Calculated properties

In experiments on RuSbTe (P21/c), the density is 8.87 g/cm³ (arsenopyrite type, 298 K, X-ray density). Within r2SCAN+rVV10, arsenopyrite-type RuSbTe (P21/c) is found to have a theoretical density of 8.75 g cm⁻³, an E_compound − E_competing phases of -36 meV atom⁻¹ and a crystal binding energy relative to isolated atoms of 4.39 eV/atom.

Within r²SCAN, MgSnTaS6 (P312, trigonal) is found to have a theoretical density of 4.32 g cm⁻³, an E_compound − E_competing phases of 190 meV atom⁻¹, a crystal binding energy relative to isolated atoms of 4.17 eV/atom and a Fermi-level density of states of 0.72 per eV per atom.

NaZr6C2 (R-3m, rhombohedral) was studied in r²SCAN, where its theoretical density equals 5.38 g cm⁻³, its E_compound − E_competing phases equals 66 meV atom⁻¹, its crystal binding energy relative to isolated atoms equals 6.03 eV/atom and its Fermi-level density of states equals 0.47 per eV per atom.

NiSnF6 (R-3, rhombohedral) was studied in r²SCAN, where its theoretical density equals 4.70 g cm⁻³, its E_compound − E_competing phases equals -69 meV atom⁻¹ and its crystal binding energy relative to isolated atoms equals 4.20 eV/atom.